ferroelectric orthorhombic HfO2, nearest-neighbor V_O–Ti_Hf pair, charge +1, spin 1/2, on the O site with 4 Hf at a mean 2.18 Å, about C1 symmetry, nucleus: Hf with 7 O at 2.03 to 2.26 Å, 3.36 Å from the atom with the most spin by DFT-HSE06 (remark: hardly checked against measurements for such a metal; the electron may be partly the host's own; the isotropic part lacks core polarization) → ¹⁷⁷Hf isotropic hyperfine parameter a_iso 10.5 MHz, ¹⁷⁷Hf anisotropic hyperfine parameter b (A∥ = a + 2b) -0.31 MHz